Calculated properties

compound	system	functional	remark	core-level O 1s binding energy (from the vacuum level of the adsorbate-free surface, calibrated to one measured line) [eV]	core-level O 1s binding-energy shift (relative to the substrate's own line) [eV]
amorphous Al2O3 with 7.2 OH per nm²	surface O atom (bonded to Cl of the adsorbate; accepting an H bond from O; 0.3 Å below the adsorbate-free surface's top heavy atom) beside reacted ClF3 (split into ClFO (with O from the slab, with no bond to the surface) and 2 × F (on Al)), coverage 0.90 per nm²	HSE06 ΔSCF on r2SCAN+rVV10 geometries	its lab check passed, but had no case like this; one small patch, and a learned potential made the glass; the surface is metastable, as it has a lower form; other products may be lower; less sure, as electrons probably drifted into a level that the hole pulls down	538.30	2.31
hydroxylated (-111) face of monoclinic-phase HfO$_{2}$ bearing 2.3 terminal and 2.3 bridging OH groups per square nanometer	surface O atom (bonded to Hf, and to Si of the adsorbate; accepting an H bond from O; level with the adsorbate-free surface's top heavy atom) beside the adsorbed product of the step O-H* + Si(nPr)Cl3 → O-Si(nPr)Cl2* + HCl, coverage 0.76 per nm²	PBEsol ΔSCF on r2SCAN+rVV10 geometries	its lab check passed, but had no case like this; the product may have lower forms	535.38	0.03
SiO$_{2}$(101) (α-cristobalite, single SiOH: 4.9 nm⁻²)	surface O atom (bonded to 2 Si, and to Hf of the adsorbate; 1.3 Å below the adsorbate-free surface's top heavy atom) beside intact adsorbed HfCl4, coverage 0.61 per nm²	HSE06 ΔSCF on r2SCAN+rVV10 geometries	its lab check passed, but had no case like this	538.97	1.01